DFT results

In7Al28As12S2Sb21 [P1, No. 1], close pair
functional: BEEF-vdW
remark: doubtful: it includes the strain energy of another functional's geometry
pair interaction energy E_int (negative values indicate attraction): -0.091 eV

Ir4SeO7 [P1, No. 1], middle pair
functional: HSE12s
remark: doubtful: it includes the strain energy of another functional's geometry
pair interaction energy E_int (negative values indicate attraction): -0.758 eV

ReSi5N8 [P1, No. 1], far pair
functional: PET-OMat-S (machine-learned potential)
remark: doubtful: the cell isn't fully relaxed
pair interaction energy E_int (negative values indicate attraction): 0.305 eV

Pb4Hf2Ti2SeO11 [P1, No. 1], far pair
functional: GGA-PBEsol
remark: doubtful: the reference from which the result counts may be unsound
pair interaction energy E_int (negative values indicate attraction): 0.275 eV

V8CdIr7 [Fmmm, No. 69], close pair
functional: TM
remark: doubtful: it includes the strain energy of another functional's geometry
pair interaction energy E_int (negative values indicate attraction): -0.046 eV

Hf2Zr4Nb2CN7 [Cm], far pair
functional: HSE
remark: doubtful: it includes the strain energy of another functional's geometry
pair interaction energy E_int (negative values indicate attraction): -0.038 eV

Hf4PtAu7Al4 [F-43m, No. 216], far pair
functional: HSE
remark: doubtful: it includes the strain energy of another functional's geometry
pair interaction energy E_int (negative values indicate attraction): 0.291 eV

Zr5TaCoGa2 [Ama2, No. 40], far pair
functional: rMS-RPBEl
remark: doubtful: it includes the strain energy of another functional's geometry
pair interaction energy E_int (negative values indicate attraction): 0.032 eV

In12Ga3Si2N13 [P1, No. 1], close pair
functional: GGA-PBEsol
pair interaction energy E_int (negative values indicate attraction): -2.746 eV

In8MgSe7 [P3m1, No. 156], far pair
functional: DFT-LDA
remark: doubtful: it includes the strain energy of another functional's geometry
pair interaction energy E_int (negative values indicate attraction): -0.907 eV

Ta3Re3S11Cl [P-1, No. 2], far pair
functional: PET-OMat-S (machine-learned potential)
remark: doubtful: it includes the strain energy of another functional's geometry
pair interaction energy E_int (negative values indicate attraction): -0.088 eV

In2B25P27 [Imm2], close pair
functional: r²SCAN
pair interaction energy E_int (negative values indicate attraction): -0.373 eV

Sn2Bi10Se9O12 [P1, No. 1], close pair
functional: mBEEF
remark: doubtful: it includes the strain energy of another functional's geometry
pair interaction energy E_int (negative values indicate attraction): -1.077 eV

MgAl11N8As4 [P3m1, No. 156], middle pair
functional: OFR2
remark: doubtful: it includes the strain energy of another functional's geometry
pair interaction energy E_int (negative values indicate attraction): 0.621 eV

ZrRu17 [P-6m2, No. 187], far pair
functional: TM
remark: doubtful: it includes the strain energy of another functional's geometry
pair interaction energy E_int (negative values indicate attraction): 0.175 eV

InAg8Te6 [P1], middle pair
functional: PET-OMAD-S (machine-learned potential)
remark: doubtful: the cells may differ in a second way, such as a distortion that only some of them made, so their differences needn't come from the stated change
pair interaction energy E_int (negative values indicate attraction): -0.330 eV

Zr5TaAsN5 [Cm, No. 8], close pair
functional: r2SCAN-L
remark: doubtful: it includes the strain energy of another functional's geometry
pair interaction energy E_int (negative values indicate attraction): -1.176 eV

Ga13Pb2Al10N25 [P1, No. 1], far pair
functional: HSE
remark: doubtful: the reference from which the result counts may be unsound
pair interaction energy E_int (negative values indicate attraction): -0.209 eV

Sn2Ge2AsO7 [Cm], far pair
functional: PBEsol+D3
remark: doubtful: it includes the strain energy of another functional's geometry
pair interaction energy E_int (negative values indicate attraction): -1.035 eV

Zr3Ti5PN7 [C2], far pair
functional: HSE
remark: doubtful: it includes the strain energy of another functional's geometry
pair interaction energy E_int (negative values indicate attraction): -0.421 eV

Mg3Zn18S9P2Te10 [P1, No. 1], middle pair
functional: r²SCAN
remark: doubtful: the k-mesh, or the interpolation on it, may be too coarse
pair interaction energy E_int (negative values indicate attraction): 0.042 eV

Ni12CrGe5 [P-62m, No. 189], far pair
functional: PET-OMat-S (machine-learned potential)
pair interaction energy E_int (negative values indicate attraction): 0.039 eV

Zn2Pt16Si9 [P1, No. 1], close pair
functional: TM
remark: doubtful: it includes the strain energy of another functional's geometry
pair interaction energy E_int (negative values indicate attraction): 0.072 eV

Ca4Mg2Pd5AuAs8 [Amm2], close pair
functional: HSE
remark: doubtful: it includes the strain energy of another functional's geometry
pair interaction energy E_int (negative values indicate attraction): -0.004 eV

Sc4Nb6Ge5As [Amm2, No. 38], far pair
functional: PET-OMAD-S (machine-learned potential)
pair interaction energy E_int (negative values indicate attraction): 0.021 eV

Zr4Ni7PdSb4 [P-6m2, No. 187], close pair
functional: PET-MAD-S 1.6 (machine-learned potential)
pair interaction energy E_int (negative values indicate attraction): 0.013 eV

Ca7Mg2SN5 [P1, No. 1], close pair
functional: PBEsol+D3(BJ)
remark: doubtful: it includes the strain energy of another functional's geometry
pair interaction energy E_int (negative values indicate attraction): 0.343 eV

Mg4Cd4S2AsTe5 [P1], close pair
functional: PET-OMat-S (machine-learned potential)
pair interaction energy E_int (negative values indicate attraction): 0.276 eV

In5Al2SiSb6 [P1, No. 1], middle pair
functional: SCAN+rVV10
remark: doubtful: it includes the strain energy of another functional's geometry
pair interaction energy E_int (negative values indicate attraction): 0.147 eV

AlIn8As9 [Cm], close pair
functional: HISS
remark: doubtful: it includes the strain energy of another functional's geometry
pair interaction energy E_int (negative values indicate attraction): -0.003 eV

Mg9CdAu6 [P-6, No. 174], close pair
functional: OFR2
remark: doubtful: it includes the strain energy of another functional's geometry
pair interaction energy E_int (negative values indicate attraction): 0.073 eV

Li18Th9As16Se2 [C2/m, No. 12], close pair
functional: SevenNet-l3i5 (machine-learned potential)
pair interaction energy E_int (negative values indicate attraction): 0.117 eV